Q: What does CHGNet 0.3.0 (machine-learned potential) give for MnCoNi2 in Pmmm (-4.5% axial strain in the [001] direction)?
A: The volume is 10.9 Å3/atom.

Q: What does optB88-vdW give for H2CoO2 in P-3m1?
A: The volume is 7.7 Å3/atom.

Q: What does DFT-LDA give for rock-salt cesium bromide in Fm-3m?
A: The volume is 44.1 Å3/atom.

Q: What does r²SCAN give for HfZrO4 in I41/a (+1.5% uniaxial strain along [001])?
A: The volume is 11.3 Å3/atom.